Simulation summary

compound  system  theory  remark  result
Mo(CH3C(CH2)(CH3)N)((CH3)3CN) adsorbed on Mo(110)  -  rev-vdW-DF2  a ligand is bound by another atom than usual  intramolecular Mo–N bond length of the adsorbed species 2.09 Å; longest C-N bond length in the adsorbate 1.51 Å; intramolecular Mo–C bond length of the adsorbed species 2.51 Å; longest Mo-H bond length in the adsorbate 2.15 Å
cubic yttrium sesquioxide  vacant Y site (Vac_Y), charge +2, spin 3/2, on the Y site with 6 O at a mean 2.28 Å, about C2 symmetry, nucleus: Y with 6 O at 2.18 to 2.62 Å, 4.75 Å from the atom with the most spin, mean of 2 alike  DD-PBE0 on HSE06 geometries  the state is in doubt; the ground state is unsure  net spin within the atom's Voronoi cell -0.001 electrons
slab of Si(111) whose top-layer atoms are each capped with one H  etch step (*Si)SiF3 + HF(g) + H2O(g) → *SiH + H2O(g) + SiF4(g) (HF breaking the last Si-Si back bond, with H2O as the proton's relay), computational cell spanning 1.15 nm² in the surface plane  r²SCAN+rVV10  this method missed its lab check on barriers; a lower path may exist  E_a (from the adsorbed state) 1.42 eV; ΔE‡ measured from the separated reactants 0.60 eV; activation energy of the reverse reaction starting from the adsorbed products 2.17 eV
InGaZnO4 in a low-density amorphous state at 5.53 g/cm³  O atom (bonded to 3 In and 1 Zn; 3.10 Å from the defect) at an O vacancy holding two H (charge +2; as one H on metal and a hydroxyl; the missing O was bonded to 2 In, 1 Ga and 1 Zn; nearest metals Ga at 1.7 Å, Zn at 2.0 Å, In at 2.6 Å, In at 2.9 Å and Ga at 3.1 Å)  DFT (r2SCAN)  not checked against measurements; a learned potential made the glass; without the cell's charged background, about 0.2 eV higher per unit of positive charge; with the core hole its sign may differ  initial-state O 1s core-level shift (CLS) from the mean O binding energy in the defect-free film 0.01 eV; initial-state O 1s core-level shift (CLS) from the same atom's binding energy in the pristine structure -0.04 eV